Simulation summary

With PBEsol, from the Fermi surface, we obtain for P2Ru2Y in I4/mmm a mean plasma frequency of 4.32 eV.

With r²SCAN+rVV10, from the Fermi surface, we obtain for Lu2Sb2Zr in P4/nmm a mean plasma frequency of 2.69 eV.

Calculations on NbS2Sn in P6_3/mmc with r²SCAN, from the Fermi surface yield a mean plasma frequency of 4.22 eV.

With r²SCAN+rVV10, from the Fermi surface, we obtain for Sr2Ni5Si3 in P-3m1 a mean plasma frequency of 5.10 eV.

Calculations on SbTh3 in I-4 with r²SCAN, from the Fermi surface yield a mean plasma frequency of 1.63 eV.

Calculations on FeNiSb2 in P-3m1 with r²SCAN, from the Fermi surface yield a mean plasma frequency of 4.58 eV.

With r²SCAN, from the Fermi surface, we obtain for BBePaW in P2_12_12_1 a mean plasma frequency of 2.02 eV.

With r²SCAN+rVV10, from the Fermi surface, we obtain for LaAl2Ge2 in P-3m1 a mean plasma frequency of 4.46 eV.

Calculations on Cu2ScSi2 in I4/mmm with r²SCAN+rVV10, from the Fermi surface yield a mean plasma frequency of 4.57 eV.

Calculations on AsCTa2 in P6_3/mmc with r²SCAN, from the Fermi surface yield a mean plasma frequency of 5.52 eV.

Calculations on ordered Ba0.5Sr0.5 in Pm-3m with r²SCAN, from the Fermi surface yield a mean plasma frequency of 2.31 eV.

With r²SCAN+rVV10, from the Fermi surface, we obtain for BaGa2Rh2 in I4/mmm a mean plasma frequency of 2.73 eV.

Calculations on B2Rh2Ta in P3_1 with r²SCAN, from the Fermi surface yield a mean plasma frequency of 1.74 eV.

Calculations on AuBe12 in I4/mmm with PBE, from the Fermi surface yield a mean plasma frequency of 4.52 eV.

Calculations on Th2Zr3Si4 in P21/c with r²SCAN, from the Fermi surface yield a mean plasma frequency of 2.17 eV.

Calculations on AsHf3Se3 in P6_3/m with r²SCAN, from the Fermi surface yield a mean plasma frequency of 1.94 eV.

With r²SCAN+rVV10, from the Fermi surface, we obtain for CoErSi2 in I4_1/amd a mean plasma frequency of 4.53 eV.

Calculations on Hf3NRh in Cmcm with r²SCAN, from the Fermi surface yield a mean plasma frequency of 3.04 eV.

With r²SCAN+rVV10, from the Fermi surface, we obtain for LaCBr in C2/m a mean plasma frequency of 3.13 eV.

With r²SCAN, from the Fermi surface, we obtain for Mo2S2Sb in P2_1/m a mean plasma frequency of 2.67 eV.

With r²SCAN, from the Fermi surface, we obtain for ZrTe3 in Cmcm a mean plasma frequency of 4.61 eV.

With r²SCAN, from the Fermi surface, we obtain for In3LaMgNi in Cmcm a mean plasma frequency of 4.17 eV.

With r²SCAN, from the Fermi surface, we obtain for Hf5Ni5Al3Sb2 in C2 a mean plasma frequency of 1.19 eV.

Calculations on CaFHg5Tl in P4/nmm with r²SCAN+rVV10, from the Fermi surface yield a mean plasma frequency of 4.63 eV.

With r²SCAN, from the Fermi surface, we obtain for Zr4AsSBr4 in P-3m1 a mean plasma frequency of 3.99 eV.

Calculations on Ba4Pd3Si5 in R3 with PBEsol, from the Fermi surface yield a mean plasma frequency of 1.88 eV.

With r²SCAN+rVV10, from the Fermi surface, we obtain for Bi8INi8S in P4 a mean plasma frequency of 2.46 eV.

With r²SCAN+rVV10, from the Fermi surface, we obtain for C2CrSc in P6_3/mmc a mean plasma frequency of 3.44 eV.

With r²SCAN, from the Fermi surface, we obtain for KTi3Bi3Te in Fmmm a mean plasma frequency of 2.42 eV.

Measurements on Ba2Cu3O7Y (Pmmm) find a plasma energy of 3 eV (ceramic, from integral of optical conductivity, infrared reflectivity). Calculations on Y-123 (Ba2Cu3O7Y) with r²SCAN, from the Fermi surface yield a mean plasma frequency of 2.26 eV.

With PBE, from the Fermi surface, we obtain for Be7Ir4Pt in P4/mmm a mean plasma frequency of 6.28 eV.

Calculations on Ba3CN3 in P6_3/m with r²SCAN+rVV10, from the Fermi surface yield a mean plasma frequency of 1.19 eV.